DFT results

PET-OMAD-S (machine-learned potential) predicts that Hf substituting for Ti in TiCu2Al in Fm-3m (1 in 8) has a substitution energy E_sub of 0.0 eV.
r2SCAN gives a substitutional I impurity at the Se site (ISe) in Y₃Sb₂Se in P3̄m1, #164 (site fraction 1/4) a substitution energy E_sub of 2.3 eV.
r2SCAN predicts that a substitutional Hg impurity at the Ga site (HgGa) (next to 1 As and 3 P) in Ga₃P₂As in P6₃mc, #186 (site fraction 1/24) has a substitution energy E_sub of 2.0 eV.
r2SCAN gives a substitutional As impurity at the S site (AsS) (next to 3 Cr and 1 Ni) in Cr₄NiGaS₈ in I4̄m2, #119 (site fraction 1/16) (remark: doubtful: it includes the strain energy of another functional's geometry) a substitution energy E_sub of 1.6 eV.
r2SCAN+rVV10 gives a substitutional Sr impurity at the K site (SrK) in KHgC₂N₂I in Cmcm, #63 (site fraction 1/6) (remark: doubtful) a substitution energy E_sub of -0.4 eV.
r2SCAN gives Sn substituting for Ti in β-Al2TiO5 in Cmcm (1 in 6) a substitution energy E_sub of 5.0 eV.
SevenNet-l3i5 (machine-learned potential) predicts that a substitutional Pt impurity at the Cu site (PtCu) in TiNiCuZn in F4̄3m, #216 (site fraction 1/8) has a substitution energy E_sub of -0.7 eV.
PET-OMat-S (machine-learned potential) gives Pd substituting for Pt (next to 2 Co, 4 Fe, 2 Ni and 4 Pt) in Fe4Co2Pt5Ni5 in Amm2 (1 in 10) a substitution energy E_sub of 0.3 eV.